We ran PET-OMat-S (machine-learned potential) on rhombohedral ordered Sn₀.₂₅Ge₀.₇₅S₀.₅Se₀.₅ (R3m, no. 160) and found that its elastic constant C44 is 26.86 GPa, its Poisson's ratio (Hill average) is 0.261, its longitudinal speed of sound in a polycrystal is 3.497 km/s, its transverse speed of sound in a polycrystal is 1.988 km/s and its elastic Debye temperature is 229.2 K. We ran vdW-DF2 on the (010) surface of monoclinic lanthanum gold bromide (La₄AuBr₅) (C2/m, no. 12) (slab thickness = 8.1 Å) and found that its density of states within about 0.2 eV of the Fermi level is 0.741 states/eV per atom. When a nanosheet of monoclinic niobium tungsten sulfide (NbWS₄) (Cm, no. 8) (2-layer) is calculated with DFT-LDA, the work function is 6.27 eV. We ran HSE06 hybrid DFT on an orthorhombic Mn-Fe-Ni compound MnFe₂Ni₃(110) slab (Amm2, no. 38) (slab thickness = 6.1 Å) and found that its density of states within about 0.2 eV of the Fermi level is 0.179 states/eV per atom, its spin polarisation near the Fermi level is 8.14 % and its largest spin moment on one atom is 4.092 μB. We ran DFT (PBEsol) on the neutral Cuᵢ defect in trigonal RbIrPoO₆ (P312, no. 149) (relative to the pure elements, supercell of 27 atoms) and found that its defect formation energy is 1.75 eV. We ran r2SCAN meta-GGA on rhombohedral KO3I (R3m) and found that its lattice constant a is 6.232 Å, its lattice constant c is 7.867 Å, its density is 4.029 g/cm³, its mean distance to the nearest neighbour is 2.044 Å and its mean distance from I to its 3 nearest neighbours is 1.819 Å. As measured, KO3I (monoclinic) has a density of 3.93 g/cm³ (305 K). When monoclinic cobalt nickel boride (Co₃NiB₄) (Cm, no. 8) is calculated with HSE06 hybrid DFT (remark: doubtful: it includes the strain energy of another functional's geometry), the energy of mixing from CoB and NiB in the Cmcm structure is 3.258 meV/atom. When the Mn_Mo defect in rhombohedral hafnium zirconium molybdenum carbide (HfZr₂MoC₄) (R3m, no. 160) (1 in every 4 substituted) is calculated with DFT (PBEsol), the density of states within about 0.4 eV of the Fermi level is 0.284 states/eV per atom, the spin polarisation near the Fermi level is 4.41 %, the net spin moment of the cell is 2.36 μB and the largest spin moment on one atom is 2.334 μB. When rhombohedral Ta-Mo compound TaMo₆ (R3̄, no. 148) is calculated with DFT (PBEsol), the lowest optical phonon at the zone centre (negative if imaginary) is 139.7 cm⁻¹. When the neutral V_Ge defect (4-fold site) in tetragonal lanthanum titanium iridium germanide (La₂TiIr₄Ge₃) (P4̄m2, no. 115) (30 atoms/cell) is calculated with DFT (PBEsol) (remark: doubtful: the average over energy may be far from the value at the Fermi level itself, and can even change the other way), the density of states within about 0.4 eV of the Fermi level is 0.613 states/eV per atom. When Nb substituting for Hf in Cs2Ag2HfSe4 (C222) (1 in 4) is calculated with r2SCAN meta-GGA, the net spin moment of the cell is 1 μB and the largest spin moment on one atom is 0.666 μB. When orthorhombic Ti-Co-Ru-Al compound Ti₃Co₃RuAl (C222₁, no. 20) is calculated with DFT (PBEsol), the volume is 12.8 Å³ per atom. We ran DFT (PBEsol) on the Ru_Bi defect in tetragonal zircon BiVO₄ (1 in every 6 substituted) and found that its net spin moment of the cell is 5 μB and its largest spin moment on one atom is 3.479 μB. When the (010) surface of Ag5Cu4 (Fmmm) (6.1 Å film) is calculated with optPBE-vdW, the work function is 4.61 eV. We ran DFT-LDA on monoclinic Mo₂VSe₅Te (Cm, no. 8) (remark: doubtful: it includes the strain energy of another functional's geometry) and found that its energy of formation is -0.60 eV per atom. We ran DFT (PBEsol) on Ga substituting for Hg in Cd3HgS4 (P-43m) (1 in 4) (remark: doubtful) and found that its substitution energy is -0.50 eV.